{"compound": "Si/Sn co-doped orthorhombic Pbcn HfO₂ with 6.25% Si and 6.25% Sn on the cation sites", "system": "stress-free, one quasi-random Hf28Si2Sn2O64 cell", "method": "r2SCAN+rVV10", "effective coordination number around Si": 5.8, "mean interatomic distance from Si to its bonded neighbors [Å]": 1.831, "effective coordination number around Hf": 5.8, "mean interatomic distance from Hf to its bonded neighbors [Å]": 2.077, "effective coordination number around Sn": 5.9, "mean interatomic distance from Sn to its bonded neighbors [Å]": 2.056}